{"formula": "bare RuAl(110)", "case": "surface Ru atom (bonded to 6 Al and 4 Ru, and to C and O of the adsorbate; 0.1 Å above the adsorbate-free surface's top heavy atom; one of 2 alike) beside intact adsorbed Co(CO)3(NO), coverage 1.00 per nm²", "xc": "RPBE ΔSCF on r2SCAN+rVV10 geometries", "remark": "its lab check passed, but had no case like this; at best metastable, as a reacted form is lower", "Ru 3d5/2 core-level shift with respect to the substrate line [eV]": 0.17}